| Compound | Symmetry | System | Functional | Theoretical energy band gap [eV] |
|---|---|---|---|---|
| Ag7InSn2 | C2/m | - | DFT (r2SCAN) | 0.00 |
| KInTe<sub>2</sub> | I4/mcm | - | PBEsol+D3 | 1.03 |
| La2Au2Al | P4/mbm | (101) surface, 10.8 Å film | vdW-DF3-opt1 | 0.00 |
| MgScPd<sub>4</sub>Sn<sub>2</sub> | R-3m | - | hybrid DFT (HSE06) | 0.00 |
| (001) Rb<sub>2</sub>SrSnTe<sub>4</sub> surface | I-42m | t<sub>film</sub> = 8.0 Å | hybrid DFT (HSE06) | 1.83 |
| Cd8SeS3Te4 | Pm | - | PBEsol0 | 1.39 |
| TiNbRh<sub>6</sub>In<sub>4</sub> | I4/mmm | - | TM | 0.00 |
| La<sub>2</sub>Ru<sub>3</sub>RhSi<sub>2</sub>P<sub>2</sub> | C2 | - | PBEsol+DMFT | 0.00 |
| orthorhombic CsO<sub>4</sub>I | Pnma | - | HSE03+SOC | 4.55 |
| TiGeN2O | Cc | (010) surface, 9.0 Å film | hybrid DFT (HSE06) | 3.13 |
| Sb<sub>4</sub>S<sub>2</sub>SeTe<sub>3</sub> | Cm | 2D slab, 1-layer | r2SCAN+D3(BJ) | 1.10 |
| HfCuZn | P-62m | (10-10) surface, 17.5 Å film | BLYP | 0.00 |
| (010) CaLaCuTe<sub>3</sub> surface | P2<sub>1</sub>/m | t<sub>film</sub> = 8.6 Å | TM | 1.35 |
| HfZr<sub>4</sub>SSe<sub>9</sub> | Cm | - | DFT (LDA) | 0.27 |
| In2TeSe | R-3m | - | DFT (LDA) | 0.00 |
| CoSi | C2/m | - | hybrid DFT (HSE06) | 0.00 |